Simulation summary

Formula, System, Theory, Remark, Quadrupole coupling C_Q of ¹⁷O [MHz]
amorphous InGaZnO4, "O atom (bonded to 1 In, 1 Ga and 1 Zn; 2.82 Å from the defect) at interstitial H (charge +1; as a hydroxyl; nearest metals In at 2.5 Å, In at 2.7 Å, In at 2.7 Å, Ga at 2.7 Å and Ga at 2.8 Å)", HSE06 on r2SCAN geometries, such values missed their lab check; a learned potential made the glass, 4.55